Simulation summary

Calculations on the reaction aniline → NHPh* + H* (by N-H scission) on hydroxylated hexagonal La2O3(0001), with 10.0 OH per nm² (1.20 nm² cell, gas at 10 Pa) with transition-state theory on HSE06-D3(BJ)//r2SCAN+rVV10 (remark: r2SCAN+rVV10 missed its lab check on sticking probabilities; includes a rearrangement of the surface; the product can fall back, so it assumes a further step that takes 1 s; the product is barely a minimum; the slab has a lower form; the surface has many forms, and lower ones may exist; with estimated vibrations) yield a lg(r_net / s⁻¹) per site, competing pathways excluded, T = 150 °C of -3.5, a lg(r_net / s⁻¹) per site, competing pathways excluded, T = 250 °C of -4.7, a lg(r_net / s⁻¹) per site, competing pathways excluded, T = 350 °C of -6.2 and a lg(r_net / s⁻¹) per site, competing pathways excluded, T = 450 °C of -7.3.
Calculations on the Mg(Zn)–O(i) pair in InGaZnO4 (IGZO) [P2/m] (Ga and Zn ordered in rows, charge +2, C1 symmetry, local vibrational mode: the only one) with RPBE at r2SCAN's lattice (remark: its lab check passed, but had no case like this) yield a harmonic frequency of 838 cm^-1.
Calculations on the aqueous cleavage of the Si-Si bond of SiH(OH)-SiH2 in the ring SiH(OH)(SiH2)4 (a cluster model of amorphous silicon) by HF2⁻ (3 additional explicit water molecules, 1 M etchant, associative mechanism) with ωB97M-V/SMD//B3LYP-D4 (remark: this method missed its lab check) yield a Gibbs energy change ΔG for forming the prereaction complex from the separated reactants at 25 °C of 21.0 kJ/mol, a ΔG_TS1 relative to the sum of the isolated reactants (Si–F bond making, T = 25 °C) of 44.7 kJ/mol, a Gibbs energy change from the separated reactants to the first intermediate (adduct) at 25 °C of 26.9 kJ/mol, a ΔG_TS2 (Si-Si breaking, T = 25 °C, relative to the free reactants) of 47.7 kJ/mol, a relative Gibbs energy ΔG of INT2 (bond cleaved, incoming group bound to the central atom, 25 °C, separated reactants as zero) of 29.8 kJ/mol and a TS3 Gibbs energy vs. free reactants (2 H transfers, 25 °C) of 42.8 kJ/mol.
Calculations on a Si dangling bond (backed by two Si and one O) near the interface of Al-doped HfO2/SiO2 on Si(001) (0.5 Å into the Si from interface 4, the lower (001) face of Si against SiO2) with DFT (r2SCAN) (remark: one site in one model; one charge is only metastable; the same calculation in HSE06 failed its lab check) yield a (0/-1) charge transition level above the Si VBM of 0.83 eV.
Calculations on the aqueous cleavage of the Ge-H bond of Ge(SiH3)3-H (a cluster model of SiGe) by OH⁻ (3 further explicit waters, etchant at 1 mol/L, direct path with no adduct) with r2SCAN-D4/SMD//B3LYP-D4 (remark: this method missed its lab check; the change with temperature is unreliable; ωB97M-V's barriers for Ge and SiGe are far above those from measured etch rates) yield a lg(k/s⁻¹) per bond from Eyring theory at 80 °C and c(etchant) = 1 mol/L of -5.2.
With scalar-relativistic r2SCAN, we obtain for an isolated Mg⁰–Al⁰ atom pair (energetically most favorable electronic state identified) a highest occupied orbital eigenvalue εH at 1.4 Å of -4.99 eV, a highest occupied orbital eigenvalue εH at 1.5 Å of -4.96 eV, a highest occupied orbital eigenvalue εH at 1.6 Å of -4.77 eV, a highest occupied orbital eigenvalue εH at 1.8 Å of -4.41 eV, a highest occupied orbital eigenvalue εH at 2 Å of -4.14 eV and a highest occupied orbital eigenvalue εH at 2.2 Å of -4.03 eV.
Calculations on ZrGe2 (zirconium digermanide) [Cmcm] (c < a < b setting) with r2SCAN + Boltzmann transport with electron-phonon scattering (remark: this method missed its lab check on Hall coefficients for a constant mean free path; so anisotropic that a polycrystal's value can lie far from the mean) yield an ordinary RH at 295 K (H ∥ a, low-field limit, negative if electron-like) of -31.2 ×10⁻¹⁰ m³/C, a low-field ordinary Hall constant at 295 K for a field applied along the b direction (positive if hole-like) of -2.50 ×10⁻¹⁰ m³/C, a normal Hall coefficient at 295 K in a weak magnetic field parallel to c (negative for n-type conduction) of -36.5 ×10⁻¹⁰ m³/C, an orientation-averaged normal Hall coefficient at 295 K (low field, negative for n-type conduction) of -23.4 ×10⁻¹⁰ m³/C and a μ_Hall (295 K, e-ph scattering only, from direction-averaged quantities) of 89 cm²/Vs.
Calculations on surface reaction Ir(CH3NC(CH3)NCH2)(CO)2* = Ir(CO)2* + CH3NC(CH3)NCH2* at Ir(111) with harmonic transition-state theory on RPBE//rev-vdW-DF2 yield a log10 kf(200 °C) in s⁻¹ of 9.6, a log10 kf(300 °C) in s⁻¹ of 10.1, a log10 kf(400 °C) in s⁻¹ of 10.5 and a log10 of the reverse rate constant in s⁻¹ at 300 °C, per site at unit coverages of 3.6.